compound	space group	system	theory	remark	result
Ti4MoNi	P4/mmm	-	N12	-	mean density of states in a window of roughly ±0.4 eV centred on EF 1.460 states/eV per atom
Pt2Ni3B2	C2/m, No. 12	-	hybrid DFT (HSE06)	-	mean density of states in a window of roughly ±0.4 eV centred on EF 0.327 states/eV per atom
Cs2IrF6	Fm-3m, No. 225	-	r2SCAN+D3(BJ)	doubtful: the run may have ended in a false, metastable or unconverged electronic or spin state	mean density of states in a window of roughly ±0.4 eV centred on EF 0.491 states/eV per atom; near-EF spin polarization -90.06 %
L12 TiPt3	Pm-3m, No. 221	Ti-site Ta (TaTi), site fraction 1/8	MS-B86bl	-	mean density of states in a window of roughly ±0.4 eV centred on EF 0.779 states/eV per atom
SrAgO2	P4/mmm, No. 123	-	vdW-DF	-	mean density of states in a window of roughly ±0.4 eV centred on EF 0.218 states/eV per atom
Ag2RhBr6	P-31m, No. 162	neutral Br-site vacancy (VBr), supercell size: 27 atoms	r2SCAN+D3(BJ)	-	mean density of states in a window of roughly ±0.4 eV centred on EF 0.678 states/eV per atom
Co2FeSi	Fm-3m, No. 225	Si-site Re (ReSi), site fraction 1/8	HISS	-	mean density of states in a window of roughly ±0.4 eV centred on EF 0.116 states/eV per atom; near-EF spin polarization 93.59 %; M_tot per cell 51 Bohr magnetons; maximum local spin moment 3.437 Bohr magnetons
RuFeIr4	Pmmm	neutral Ir vacancy (next to 1 Fe, 7 Ir and 4 Ru), 36-atom cell	HSE03	-	mean density of states in a window of roughly ±0.4 eV centred on EF 0.761 states/eV per atom; near-EF spin polarization -4.32 %; maximum local spin moment 3.516 Bohr magnetons
Nb13Rh3	Amm2	-	hybrid DFT (HSE06)	-	mean density of states in a window of roughly ±0.4 eV centred on EF 0.640 states/eV per atom
Sc2Fe3Ir	R-3m	neutral Sc-on-Ir antisite, 24-atom cell	DFT (r2SCAN)	-	mean density of states in a window of roughly ±0.4 eV centred on EF 0.576 states/eV per atom; near-EF spin polarization -21.03 %; M_tot per cell 21.86 Bohr magnetons; maximum local spin moment 2.677 Bohr magnetons
TaMo3Se6Te2	Cm, No. 8	-	mBEEF	-	mean density of states in a window of roughly ±0.4 eV centred on EF 0.378 states/eV per atom
Ni2AgTe3	P-3m1, No. 164	Te-site I (ITe), site fraction 1/18	vdW-DF2	-	mean density of states in a window of roughly ±0.4 eV centred on EF 0.320 states/eV per atom
RuFeIr6	P4/mmm, No. 123	Ru-site Os (OsRu), site fraction 1/4	DFT (r2SCAN)	-	mean density of states in a window of roughly ±0.4 eV centred on EF 0.810 states/eV per atom; M_tot per cell 0.000 Bohr magnetons; maximum local spin moment 3.351 Bohr magnetons
CaLa5	P4/mmm, No. 123	Ca-site Zr (ZrCa), site fraction 1/4	DFT-PBEsol	-	mean density of states in a window of roughly ±0.4 eV centred on EF 1.503 states/eV per atom
TiW2MoAl12	Pmm2, No. 25	neutral Mo antisite on the W site (MoW) (site 2 of 2), supercell size: 32 atoms	hybrid DFT (HSE06)	-	mean density of states in a window of roughly ±0.4 eV centred on EF 0.263 states/eV per atom
Y2Rh3Si	P63/mmc	neutral Rh-on-Y antisite, 36-atom cell	DFT-PBEsol	-	mean density of states in a window of roughly ±0.4 eV centred on EF 0.582 states/eV per atom
Ni3Fe	P6_3/mmc, No. 194	Fe-site Al (AlFe), site fraction 1/6	hybrid DFT (HSE06)	-	mean density of states in a window of roughly ±0.4 eV centred on EF 0.255 states/eV per atom; near-EF spin polarization -20.68 %; M_tot per cell 28.81 Bohr magnetons; maximum local spin moment 3.463 Bohr magnetons
SrIn4Ga3	P4/mmm, No. 123	Ga-site Tl (TlGa) (5-fold site), site fraction 1/12	r2SCAN+SOC	-	mean density of states in a window of roughly ±0.4 eV centred on EF 0.319 states/eV per atom
LaNi2Si2	P4/nmm, No. 129	neutral La-site vacancy (VLa), supercell size: 30 atoms	rVV10	-	mean density of states in a window of roughly ±0.4 eV centred on EF 0.620 states/eV per atom
MgPt2Al	I4/mmm, No. 139	neutral Al-site vacancy (VAl), supercell size: 32 atoms	DFT-PBEsol	-	mean density of states in a window of roughly ±0.4 eV centred on EF 0.222 states/eV per atom
PtAgBi2O6	R3	-	DFT (r2SCAN)	doubtful: the average over energy may be far from the value at the Fermi level itself, and can even change the other way	mean density of states in a window of roughly ±0.4 eV centred on EF 0.292 states/eV per atom
La4Ni3Pb4	R3, No. 146	-	DFT (r2SCAN)	-	mean density of states in a window of roughly ±0.4 eV centred on EF 0.680 states/eV per atom
ZrSn3Se8	P-1, No. 2	Se-site I (ISe) (site 1 of 4), site fraction 1/16	rVV10	-	mean density of states in a window of roughly ±0.4 eV centred on EF 0.229 states/eV per atom
YScCS	P63mc	Si substituting for C, 1 in 8	DFT-PBEsol	-	mean density of states in a window of roughly ±0.4 eV centred on EF 0.171 states/eV per atom